First-principles data

Crystal; Symmetry; System; Method; Remark; Result
CaGa₃Al; I4mm; -; DFT-HSE06; -; computed band gap 0.00 eV
Cs₂V₂TeSSe₄; P1; -; DFT-r2SCAN; -; formation energy per atom -0.97 eV/atom
In₆P₅As; P-4m2; -; DFT-HSE06; -; computed minimum vertical band gap 1.189 eV
LiNbPtHg; F-43m; -; DFT-PBEsol; -; "elastic tensor component C44 94.41 GPa; Voigt-Reuss-Hill Poisson ratio ν_VRH 0.347; longitudinal sound velocity v_l (polycrystalline) 4.257 km s⁻¹; S-wave velocity of the polycrystalline material 2.060 km s⁻¹; θ_D from elastic constants 275.1 K"
SrSnS₃; C2/m; -; DFT-HSE06; -; "density ρ 4.065 g/cm³; ⟨d_NN⟩ 2.583 Å; unit-cell parameter a 11.37 Å; cell length b 6.858 Å; c-axis lattice parameter 6.526 Å; angle between the a and c axes of the conventional cell 103.8 deg"
KTe; Pbam; in the unit cell of RbTe; HISS+SOC; -; computed band gap 1.67 eV
Ta₃Cu₂; I4/mmm; -; DFT-r2SCAN; doubtful; unscreened plasma frequency along c 2.576 eV
FeRhSi₂; P4/mmm; in the unit cell of FeCoSi₂; DFT-r2SCAN; -; minimum optical phonon frequency ω_min at the Γ point (imaginary modes negative) 181.4 1/cm
AuGeAs2; C2/m; -; DFT (LDA); -; "electronic density of states near the Fermi level (within about 0.2 eV) 0.338 states/eV per atom; Fermi-surface average of v_F 8.837 10⁵ m/s"
ZrCu₂Ni₂Ga; Imm2; -; r2SCAN+rVV10; doubtful: the cell and its end members may not have kept one structure; enthalpy of mixing ΔH_mix from the F-43m end members ZrNi₄Ga and ZrCu₄Ga -20.05 meV per atom
CaScTaIr₂; I-4m2; -; DFT-PBEsol; -; "ρ_0λ within the basal plane 24.70 10⁻¹⁶ Ω m²; bulk resistivity × MFP, c direction 16.22 10⁻¹⁶ Ω m²; Voigt-Reuss-Hill Poisson ratio ν_VRH 0.377; longitudinal sound velocity v_l (polycrystalline) 4.170 km s⁻¹; S-wave velocity of the polycrystalline material 1.850 km s⁻¹; θ_D from elastic constants 227.1 K"
BaCa₂Al; P4/mmm; -; vdW-DF-cx; -; average volume per atom 36.2 Å³/atom